DFT results

compound & space group & theory & E$_{form}$ [eV per atom] \\
\hline
CrFeMgO$_4$ & Imma, no. 74 & r²SCAN+U & -2.3 \\
B$_4$EuRe$_4$ & P4$_2$/n, no. 86 & DFT (r2SCAN) & -0.3 \\
K$_3$O$_4$Sb & I$\bar{4}$2m, no. 121 & DFT-PBE & -1.6 \\
Ti2Mn2SiC3 & P63/mmc & DFT (r2SCAN) & -0.5 \\
Fe$_3$O$_8$V$_2$ & P$\bar{1}$, no. 2 & r²SCAN+U & -2.0 \\
Mn$_2$Pd$_3$Sb$_3$Ti & Imm2, no. 44 & r²SCAN+rVV10 & -0.5 \\
Fe$_3$NiTi$_2$ & P6$_3$/mmc, no. 194 & DFT (r2SCAN) & -0.2 \\
chalcopyrite silver aluminum ditelluride & - & DFT (r2SCAN) & -0.4 \\
AlBiO$_3$ & R3m, no. 160 & DFT (r2SCAN) & -2.3 \\
KUVO6 & Cmme & DFT (r2SCAN) & -2.9 \\
Br$_6$NbS$_2$Si & P$\bar{1}$, no. 2 & r²SCAN+rVV10 & -0.9 \\
metatelluric acid (H$_2$TeO$_4$) & P2$_1$/c, no. 14 & r²SCAN+rVV10 & -1.0 \\